Formula; Space group; Theory; Result
Y₃RuIn₅; P-62m, No. 189; r2SCAN meta-GGA; "avg. Bader charge (Y) 1.58 e; avg. Bader charge (Ru) -1.36 e; avg. Bader charge (In) -0.68 e"
FeV3(PO4)6; R3; r2SCAN+U; "avg. Bader charge (Fe) 2.12 e; avg. Bader charge (V) 2.51 e; avg. Bader charge (P) 3.91 e; avg. Bader charge (O) -1.38 e"
Ca₂Pd₆P; C2/m, No. 12; r2SCAN meta-GGA; "avg. Bader charge (Ca) 1.39 e; avg. Bader charge (Pd) -0.46 e; avg. Bader charge (P) -0.01 e"
C₁₁H₁₂N₂O; P2₁, No. 4; r2SCAN+rVV10; "avg. Bader charge (C) 0.20 e; avg. Bader charge (H) 0.06 e; avg. Bader charge (O) -1.24 e; avg. Bader charge (N) -0.89 e"